First-principles data

Task: estimate the PBE+D3(BJ) result for a sheet of In2GaSe3 (Cm) (2 layers).
Answer: cleavage energy E_cl 0.31 J m-2